Calculated properties

formula	symmetry	case	functional	remark	γ_surf [J/m2]
B2 CoAl	Pm-3m	(110) surface, 12.1 Å film	PBE	-	2.13
niobium monophosphide (NbP)	I4_1md, No. 109	(110) facet, 10.6 Å film	PBE	-	2.17
NaGeN (11-20)	P6_3mc, No. 186	7.8 Å film	PBE	-	0.70
ZrTiO4	I-4m2	(100) surface, 3.9 Å film	CHGNet 0.3.0 (machine-learned potential)	-	0.53
AuGa (001)	Pnma, No. 62	9.4 Å film	PBEsol	-	1.08
wolframite-type magnesium wolframate (001)	P2/c, No. 13	7.5 Å film	PBEsol	doubtful: it includes the strain energy of another functional's geometry	1.40
Pd2InSb (100)	Pmn2_1, No. 31	5.9 Å film	PBE	doubtful: it includes the strain energy of another functional's geometry	0.96
NaLiAsPN4 (100)	I-4, No. 82	12.4 Å film	revPBE	doubtful: it includes the strain energy of another functional's geometry	1.46
ordered Cd0.2Zn0.8Se (100)	I-4m2, No. 119	4.1 Å film	MACE-MPA-0+D3(BJ) (machine-learned potential)	-	0.45
alpha-germanium(II) telluride (11-20)	R3m, No. 160	10.5 Å film	PBE	-	0.29
MnRuP2 (001)	P2_1/m, No. 11	6.0 Å film	PET-OMat-S (machine-learned potential)	-	1.82
monoclinic Nb6C5 (110)	C2/m, No. 12	9.1 Å film	PBE	-	2.71
ordered InSe0.5S0.5 (100)	Pmn2_1, No. 31	8.2 Å film	LDA	doubtful: it includes the strain energy of another functional's geometry	0.58
VPt3	Pm-3m	(111) surface, 4.5 Å film	revPBE	doubtful: it includes the strain energy of another functional's geometry	1.33
HfZrNbN3 (010)	Imm2, No. 44	8.9 Å film	PET-OMat-S (machine-learned potential)	-	1.18
fluorite-type SrCl2	Fm-3m	(110) surface, 22.0 Å film	r2SCAN	-	0.33